With r2SCAN meta-GGA, we obtain for a 2D slab of PbSb2Te4 an ionization potential of 5.1 eV.